Calculated properties

RPBE on rescaled r²SCAN geometries predicts that an unsupported Ø 0.81 nm nanowire with [111] axial orientation, made of Ir (Fm-3m) (24 atoms per unit cell) (remark: functionals differ widely on its moments) has a density of states at the Fermi level of 1.72 states/(eV atom).

RPBE on rescaled r²SCAN geometries gives an unsupported Ø 0.43 nm nanowire with [2-1-10] axial orientation, made of CW (P-6m2) (modeled as a periodic W₂C₂ cell of 4 atoms) (remark: partly reconstructed from the ideal cut) a density of states at the Fermi level of 0.469 states/(eV atom).

PBEsol predicts that randomly distributed substitutional Nb on Si sites in NbSi₂ (P6₂22) (5.8 defects per 100 lattice sites, i.e. 9% of the Si sublattice) has a density of states at the Fermi level of 0.41 states/(eV atom).

RPBE on rescaled r²SCAN geometries predicts that a free-standing 0.96 nm diameter [110] nanowire of NbAs (I41md) (20 atoms per repeat, as Nb10As10) (remark: partly reconstructed from the ideal cut) has a density of states at the Fermi level of 0.631 states/(eV atom).

PBEsol + non-self-consistent spin-orbit coupling on rescaled r²SCAN geometries gives a freestanding (110) thin film (t = 1.17 nm) of Ta (Im-3m) (5 layers of atoms, upper face decorated with ordered oxygen adatoms at an areal density of 6.5 nm⁻²) a density of states at the Fermi energy per conductor atom of 1.30 states/(eV atom).

LDA on PBEsol geometries predicts that V lattice sites left vacant at random in SiV₃ (Pm-3n) (6.2 defects per 100 lattice sites, i.e. 8% of the V sublattice) has a density of states at the Fermi level of 1.1 states/(eV atom).

RPBE on rescaled r²SCAN geometries predicts that a freestanding (111) thin film (t = 0.46 nm) of Al (Fm-3m) (number of atomic layers N = 2) has a density of states at the Fermi level of 0.542 states/(eV atom).

LDA on PBEsol geometries gives N lattice sites left vacant at random in NZr (Fm-3m) (12.0 defects per 100 lattice sites, i.e. 24% of the N sublattice) a density of states at the Fermi level of 0.41 states/(eV atom).